DFT results

Crystal & Symmetry & Case & Method & Remark & Result \\
\hline
YSeCl & F-43m & lattice parameters set to LaSeCl values & G0W0+BSE & - & median energy of the optical transitions 5.272 eV \\
KBC & P6$_3$/mmc & - & TM & - & median energy of the optical transitions 2.144 eV \\
beryllium telluride (BeTe) & P4$_2$/mnm & - & SOGGA11-X & - & median energy of the optical transitions 7.688 eV \\
CsKMgSe$_2$ & I-4m2 & - & AM05 & - & median energy of the optical transitions 4.900 eV \\
Rb2TiF6 & Fm-3m & on the lattice of Cs2TiF6 & GGA-PBEsol & - & median energy of the optical transitions 10.84 eV \\
Ge6SiO8 & F-43m & - & GGA-PBEsol & - & median energy of the optical transitions 5.966 eV; Poisson's ratio (Hill average) 0.264; longitudinal speed of sound in a polycrystal 4.160 km/s; transverse speed of sound in a polycrystal 2.356 km/s; elastic Debye temperature 310.6 K \\
Mg$_5$HgO$_6$ & P-6m2 & - & PBE0-1/3 & doubtful: the result may have an error that comes from the set-up or the analysis & median energy of the optical transitions 10.69 eV \\
Na$_2$TiTeO$_6$ & Fm-3m & - & GGA-PBEsol & - & median energy of the optical transitions 5.639 eV; Poisson's ratio (Hill average) 0.238; longitudinal speed of sound in a polycrystal 8.316 km/s; transverse speed of sound in a polycrystal 4.873 km/s; elastic Debye temperature 714.8 K \\